Simulation summary

Task: estimate the PBE0-D3(BJ) result for the gas-phase reaction NbCl5(AsH3) → NbCl5 + AsH3.
Answer: R(Nb-As_LG) in the reactant, LG = leaving group 2.823 Å, Σ(Wiberg-Mayer bond orders) to the leaving ligand 0.39, relaxed force constant of the cleaved bond, before cleavage 60 N/m, Bader charge of the leaving ligand in the reactant 0.17 e and electronic bond dissociation energy without fragment relaxation 86 kJ mol⁻¹